Computed values

| Formula | System | Functional | Remark | Result |
|---|---|---|---|---|
| reaction TiCpNCl* → TiCpN* + Cl* on N/Ti-terminated TiN(100) | - | harmonic transition-state theory on r2SCAN+rVV10//rev-vdW-DF2 | the same calculation in rev-vdW-DF2 missed its lab check on barriers | log10 of the forward rate constant in s⁻¹ (200 °C) 0.3; log10 of the forward rate constant in s⁻¹ (300 °C) 2.5; log10 of the forward rate constant in s⁻¹ (400 °C) 4.1; log10 of the backward rate constant in s⁻¹ (300 °C, per site at unit coverages) 8.6 |
| surface reaction H₂O(ads) + O(ads) → 2 OH(ads) on Ru(101̄1) | - | harmonic transition-state theory on rev-vdW-DF2 | this method missed its lab check on barriers | log10 of the forward rate constant in s⁻¹ (200 °C, per site at unit coverages) 8.0; log10 of the forward rate constant in s⁻¹ (300 °C, per site at unit coverages) 8.6; log10 of the forward rate constant in s⁻¹ (400 °C, per site at unit coverages) 9.0; log10 of the backward rate constant in s⁻¹ (300 °C, per site at unit coverages) 7.5 |
| elementary step cyclo[CCCH₂CH₂CCCH₂CH]* + O* -> cyclo[CCCH₂CHCCCHCH₂]* + OH* on the Ir(211) surface | - | harmonic transition-state theory on r2SCAN+rVV10//rev-vdW-DF2 | the same calculation in rev-vdW-DF2 missed its lab check on barriers | log10 of the forward rate constant in s⁻¹ (200 °C, per site at unit coverages) -4.1; log10 of the forward rate constant in s⁻¹ (300 °C, per site at unit coverages) -1.1; log10 of the forward rate constant in s⁻¹ (400 °C, per site at unit coverages) 1.1; log10 of the backward rate constant in s⁻¹ (300 °C, per site at unit coverages) -1.0 |
| the reaction H2* + F* → HF* + H* on Al-terminated Al3Ti(110) | - | harmonic transition-state theory on optB88-vdW//rev-vdW-DF2 | the same calculation in rev-vdW-DF2 missed its lab check on barriers; the saddle has no imaginary mode on a rigid slab; DFT didn't follow the whole path | log10 of the forward rate constant in s⁻¹ (200 °C, per site at unit coverages) -5.2; log10 of the forward rate constant in s⁻¹ (300 °C, per site at unit coverages) -2.7; log10 of the forward rate constant in s⁻¹ (400 °C, per site at unit coverages) -1.0; log10 of the backward rate constant in s⁻¹ (300 °C, per site at unit coverages) 10.3 |
| the reaction SiH* → H* + Si* on Si-terminated tetragonal MoSi2(112) | - | harmonic transition-state theory on rev-vdW-DF2 | this method missed its lab check on barriers; the surface itself rearranges; the saddle is mainly another motion than the bond's breaking | log10 of the forward rate constant in s⁻¹ (200 °C) 8.8; log10 of the forward rate constant in s⁻¹ (300 °C) 9.6; log10 of the forward rate constant in s⁻¹ (400 °C) 10.1 |
| the reaction Mo(CH3)Cl* → MoCl* + CH3* on Mo(321) | - | harmonic transition-state theory on RPBE//rev-vdW-DF2 | - | log10 of the forward rate constant in s⁻¹ (200 °C) 11.0; log10 of the forward rate constant in s⁻¹ (300 °C) 11.3; log10 of the forward rate constant in s⁻¹ (400 °C) 11.6; log10 of the backward rate constant in s⁻¹ (300 °C, per site at unit coverages) 6.5 |
| the reaction AlH2(N(CH3)3)* → AlH2* + N(CH3)3* on Al-terminated γ-TiAl(110) | - | harmonic transition-state theory on r2SCAN+rVV10//rev-vdW-DF2 | the same calculation in rev-vdW-DF2 missed its lab check on barriers; the slab's lower magnetic state isn't used | log10 of the forward rate constant in s⁻¹ (200 °C) 6.1; log10 of the forward rate constant in s⁻¹ (300 °C) 7.4; log10 of the forward rate constant in s⁻¹ (400 °C) 8.3; log10 of the backward rate constant in s⁻¹ (300 °C, per site at unit coverages) 7.9 |
| reaction Ru(tmm)(CO)* → Ru(tmm)* + CO* on Ru/Si-terminated CsCl-type RuSi(110) | tmm: trimethylenemethane | harmonic transition-state theory on r2SCAN+rVV10//rev-vdW-DF2 | the same calculation in rev-vdW-DF2 missed its lab check on barriers | log10 of the forward rate constant in s⁻¹ (200 °C) 6.5; log10 of the forward rate constant in s⁻¹ (300 °C) 7.7; log10 of the forward rate constant in s⁻¹ (400 °C) 8.4; log10 of the backward rate constant in s⁻¹ (300 °C, per site at unit coverages) 10.5 |
| the reaction RhCl(CO)2* + B* → Rh(CO)2* + BCl* on Rh(111) precovered with 23.8 B per nm² | 1.01 nm² cell | harmonic transition-state theory on optB88-vdW//rev-vdW-DF2 | the same calculation in rev-vdW-DF2 missed its lab check on clean surfaces' barriers; the surface itself rearranges; an adsorbed state may be short-lived; it may split as it lands; the layer has a lower arrangement that the search missed; the barrier may be too high, as the path starts above the reactants' lowest state; the layer rearranges into a lower form than its reference; may be too fast, as any rise to the separated fragments isn't counted | log10 of the forward rate constant in s⁻¹ (200 °C, per site at unit coverages) -6.8; log10 of the forward rate constant in s⁻¹ (300 °C, per site at unit coverages) -3.3; log10 of the forward rate constant in s⁻¹ (400 °C, per site at unit coverages) -0.9 |
| the reaction Ru(cyclo[CH2CHCHCHCHCH])(CO)3* → Ru(CO)3* + cyclo[CH2CHCHCHCHCH]* on Al-terminated RuAl(100) | - | harmonic transition-state theory on rev-vdW-DF2 | this method missed its lab check on barriers | log10 of the forward rate constant in s⁻¹ (200 °C) 12.1; log10 of the forward rate constant in s⁻¹ (300 °C) 12.3; log10 of the forward rate constant in s⁻¹ (400 °C) 12.4; log10 of the backward rate constant in s⁻¹ (300 °C, per site at unit coverages) -5.4 |
| transfer of the acetylacetonate ligand from adsorbed Al(CH₃CH(CH₂)CH₃)2(acac) to the Al/Ni-terminated NiAl(110) surface to leave adsorbed Al(CH₃CH(CH₂)CH₃)2 | acac: acetylacetonate | harmonic transition-state theory on rev-vdW-DF2 | this method missed its lab check on barriers; only an estimate, as no saddle converged | log10 of the forward rate constant in s⁻¹ (200 °C) 3.6; log10 of the forward rate constant in s⁻¹ (300 °C) 5.6; log10 of the forward rate constant in s⁻¹ (400 °C) 7.0; log10 of the backward rate constant in s⁻¹ (300 °C, per site at unit coverages) 4.7; log10 of the reaction probability per collision from the gas (300 °C) -5.3 |
| elementary step CHNH₂* + * → CHNH* + H* on Pt(111) | - | harmonic transition-state theory on rev-vdW-DF2 | this method missed its lab check on barriers | log10 of the forward rate constant in s⁻¹ (200 °C) 5.1; log10 of the forward rate constant in s⁻¹ (300 °C) 6.6; log10 of the forward rate constant in s⁻¹ (400 °C) 7.6; log10 of the backward rate constant in s⁻¹ (300 °C, per site at unit coverages) 5.8 |
| the reaction MoO(OH)* → MoO* + OH* on Mo/N-terminated β-Mo2N(001) | - | harmonic transition-state theory on RPBE//rev-vdW-DF2 | - | log10 of the forward rate constant in s⁻¹ (200 °C) -2.5; log10 of the forward rate constant in s⁻¹ (300 °C) 0.2; log10 of the forward rate constant in s⁻¹ (400 °C) 2.1; log10 of the backward rate constant in s⁻¹ (300 °C, per site at unit coverages) 12.2 |